Computed values

NpFe2Si2 (space group I4/mmm) by r²SCAN -> density of states within about 0.4 eV of the Fermi level 0.817 states/eV per atom, spin polarisation near the Fermi level 40.08 %, largest spin moment on one atom 3.628 μB
Sr2PdZn5 (space group P21/m), Ni substituting for Zn (3-fold site), 1 in 20 by HSE03 -> density of states within about 0.4 eV of the Fermi level 0.428 states/eV per atom
Au6Ag5Ge (space group Immm) by N12 -> density of states within about 0.4 eV of the Fermi level 0.302 states/eV per atom
MgYIr4 (space group F-43m) by r2SCAN+SOC -> density of states within about 0.4 eV of the Fermi level 0.788 states/eV per atom
Pt3In2 (space group P63/mmc), Y substituting for Pt, 1/24 substitution by HSE -> density of states within about 0.4 eV of the Fermi level 0.218 states/eV per atom
RhNi3Ge4 (space group Pm), neutral vacant Ge site (site 1 of 4), 32 atoms per supercell by r²SCAN -> density of states within about 0.4 eV of the Fermi level 0.382 states/eV per atom
Rh2Sn (space group Pnma) by SCAN -> density of states within about 0.4 eV of the Fermi level 0.680 states/eV per atom
Sn3Si7 (space group Imm2), Bi substituting for Si (site 1 of 7), 1/21 substitution by HSE -> density of states within about 0.4 eV of the Fermi level 0.126 states/eV per atom
Mo3Al8 (space group C2/m), vanadium substituting for Mo (11-fold site), 1/9 substitution by HSE -> density of states within about 0.4 eV of the Fermi level 0.147 states/eV per atom
Sr5Pb3F (space group Fmmm), In substituting for Pb (9-fold site), 1/12 substitution by HSE -> density of states within about 0.4 eV of the Fermi level 0.469 states/eV per atom
NbPtS4 (space group P-3m1), Sb substituting for S (next to 3 Nb), 1/16 substitution by HSE06+D3(BJ) -> density of states within about 0.4 eV of the Fermi level 0.269 states/eV per atom
Pu2Pt (space group Pnma) by HSE -> density of states within about 0.4 eV of the Fermi level 0.735 states/eV per atom, spin polarisation near the Fermi level 35.61 %, largest spin moment on one atom 5.028 μB
Nb2W2S5Se3 (space group Pm), As substituting for S (site 2 of 5), 1/10 substitution by rVV10 -> density of states within about 0.4 eV of the Fermi level 0.576 states/eV per atom
LaAg2O4 (space group I41/a), neutral He interstitial, 28 atoms per supercell by HSEsol -> density of states within about 0.4 eV of the Fermi level 0.295 states/eV per atom
Sr2Pt4NiGa3 (space group P-4m2) by GGA-PBEsol -> density of states within about 0.4 eV of the Fermi level 0.550 states/eV per atom
Mo3Cu (space group Pm-3n) by r²SCAN -> density of states within about 0.4 eV of the Fermi level 0.802 states/eV per atom, shear modulus (Hill average) 102.9 GPa, Young's modulus (Hill average) 271.8 GPa, elastic constant C11 468.6 GPa, elastic constant C12 143.4 GPa, elastic constant C44 75.15 GPa
Ca2Ag5Zn2 (space group P4/mmm), neutral vacant Ag site (next to 2 Zn), 36 atoms per supercell by r2SCAN+SOC -> density of states within about 0.4 eV of the Fermi level 0.379 states/eV per atom
TaNb14Rh (space group P4/mmm), neutral Nb vacancy (site 2 of 5), 32-atom cell by GGA-PBEsol -> density of states within about 0.4 eV of the Fermi level 1.013 states/eV per atom
Y6SbP2S3 (space group C2/m) by r2SCAN+SOC -> density of states within about 0.4 eV of the Fermi level 0.300 states/eV per atom
CaCo2B2N (space group I4/mmm) by MVS -> density of states within about 0.4 eV of the Fermi level 0.532 states/eV per atom, spin polarisation near the Fermi level -63.60 %, largest spin moment on one atom 0.729 μB
Zr5Ti3N8 (space group P4/mmm) by WC -> density of states within about 0.4 eV of the Fermi level 0.384 states/eV per atom
FeCo3Ga2 (space group P-3m1), Mn substituting for Fe, 25% Mn by r²SCAN -> density of states within about 0.4 eV of the Fermi level 0.483 states/eV per atom, spin polarisation near the Fermi level -1.18 %, net spin moment of the cell 21.64 μB, largest spin moment on one atom 3.031 μB
HfZr3CN3 (space group Pm-3m) by WC -> density of states within about 0.4 eV of the Fermi level 0.308 states/eV per atom
Pt5NiGe3 (space group Cm), neutral Ge-on-Pt antisite (site 3 of 3), 27 atoms per supercell by mBEEF -> density of states within about 0.4 eV of the Fermi level 0.284 states/eV per atom
Zr4ZnGa (space group I422), neutral interstitial Zr, 24 atoms per supercell by r2SCAN+rVV10+SOC -> density of states within about 0.4 eV of the Fermi level 0.797 states/eV per atom
Nb2FeGa3 (space group P63/mmc) by r²SCAN -> density of states within about 0.4 eV of the Fermi level 0.436 states/eV per atom, spin polarisation near the Fermi level -26.02 %, largest spin moment on one atom 2.074 μB
Li3MgW2Pd18 (space group I4mm) by GGA-PBEsol -> density of states within about 0.4 eV of the Fermi level 0.797 states/eV per atom, energy of mixing from Mg2WPd9 and Li2WPd9 in the P4/mmm structure 2.682 meV/atom
famatinite-type Cu3SbSe4, Bi substituting for Sb, 1/4 substitution by DFT-LDA -> density of states within about 0.4 eV of the Fermi level 0.426 states/eV per atom
TaVGe (space group P-62m) by vdW-DF2 -> density of states within about 0.4 eV of the Fermi level 0.804 states/eV per atom, spin polarisation near the Fermi level -10.99 %, largest spin moment on one atom 0.917 μB
La4YCu5 (space group P4/mmm), K substituting for La (14-fold site), with 12.5% potassium by HSE -> density of states within about 0.4 eV of the Fermi level 0.723 states/eV per atom
CaPt3Al2 (space group P6/mmm), Sc substituting for Ca, with 25% scandium by optB88-vdW (remark: doubtful) -> density of states within about 0.4 eV of the Fermi level 0.330 states/eV per atom
TiCoNi6 (space group P4/mmm), Fe substituting for Ni (site 1 of 2), 1/24 substitution by GGA-PBEsol -> density of states within about 0.4 eV of the Fermi level 1.098 states/eV per atom, spin polarisation near the Fermi level -55.49 %, net spin moment of the cell 16.38 μB, largest spin moment on one atom 2.077 μB